| formula | space group | system | functional | remark | result |
|---|---|---|---|---|---|
| amorphous MoO3 with 4.1 OH/nm² (model of the native oxide on Mo) | - | reaction O-H* + Ru(EtCp)2 → O-Ru(EtCp)* + EtCpH (Ru(EtCp)2 = bis(ethylcyclopentadienyl)ruthenium), in-plane cell area 1.46 nm² | rev-vdW-DF2//r²SCAN+rVV10 | not checked against measurements; one patch of a glass that a learned potential made | reaction energy (from the separated reactants to the adsorbed products) -0.55 eV; reaction energy (from the separated reactants to the separated products) 0.59 eV; reaction energy (from the separated reactants to the separated products, with the surface annealed) 0.67 eV; desorption energy of the gaseous product 1.13 eV |
| amorphous InGaZnO4 of low density (5.53 g/cm³) | - | O atom (bonded to 2 In and 1 Zn at 1.86 to 2.12 Å), defect-free, quenched sample 3 | r²SCAN with semicore states | such values missed their lab check; a learned potential made the glass | quadrupole coupling C_Q of ¹⁷O 4.20 MHz |
| alpha-quartz GeO2 | P3121 | Ti on Ge's site | DFT (r2SCAN) | this charge state isn't settled | distance from the Ti atom to its nearest neighbour, O (charge +3) 1.77 Å; displacement of the Ti atom from the lattice site (charge +3) 1.29 Å; distance from the Ti atom to its nearest neighbour, O (charge +1) 1.77 Å; displacement of the Ti atom from the lattice site (charge +1) 0.19 Å; distance from the Ti atom to its nearest neighbour, O (charge 0) 1.81 Å; displacement of the Ti atom from the lattice site (charge 0) 0.05 Å |
| Mg + Mg system (two neutral atoms in free space) | - | most stable electronic state found, E = 0 for the dissociated atoms | scalar-relativistic LDA | not checked against measurements | interaction energy (1.4 Å apart) 11.90 eV; interaction energy (1.5 Å apart) 9.431 eV; interaction energy (1.6 Å apart) 7.527 eV; interaction energy (1.8 Å apart) 4.816 eV; interaction energy (2 Å apart) 2.878 eV; interaction energy (2.2 Å apart) 1.564 eV |
| monoclinic ZrO2 | P21/c | lanthanum substitutional on zirconium (La_Zr), charge +1, spin 1, about C1 symmetry, nucleus: Zr with 7 O at 2.03 to 2.33 Å, 3.96 Å from the atom with the most spin | r²SCAN on HSE06 geometries | a lower, rearranged state exists; the isotropic part lacks core polarization; in a test radical the isotropic part was over 25% off the all-electron value | axial ⁹¹Zr hyperfine coupling b (A∥ = a + 2b) -2.17 MHz |
| wurtzite-type CoO(0001) surface with a bridging OH coverage of 5.7 nm⁻² (model of the native oxide of Co) | - | reaction RuCp2 → Ru(C5H5)* + C5H5* (RuCp2 = bis(cyclopentadienyl)ruthenium), in-plane cell area 1.40 nm² | r²SCAN+rVV10 | - | length of the new Ru-O bond in the product 2.05 Å; length of the new C-Co bond in the product 2.18 Å |
| amorphous SiO2 with 4.1 OH/nm² | - | reaction [C2H3O2]* + Hf(NO3)4 → NO3* + [C2H3O2]Hf(NO3)3 at a full inhibitor layer of acetic acid (bound by AcOH + OH* → C2H3O2* + H2O; 3.4 per nm²), less one molecule per cell,, 1.45 nm² slab cell, gas phase at 10 Pa | transition-state theory on r²SCAN+rVV10 | not checked against measurements; one patch of a glass that a learned potential made; the slab has a lower form; with estimated vibrations | log10 of the net rate per site in s⁻¹, ignoring competing reactions (150 °C) -11.5; log10 of the net rate per site in s⁻¹, ignoring competing reactions (250 °C) -8.5; log10 of the net rate per site in s⁻¹, ignoring competing reactions (350 °C) -7.6 |
| NH3* on Si-terminated IrSi(011) (axis setting b < a < c) | - | slab cell with a surface area of 1.57 nm² | rev-vdW-DF2 | the program warned about an electronic state | work function (5.1 per nm²) 1.96 eV; mean Bader charge per adsorbate (5.1 per nm²) -0.13 e |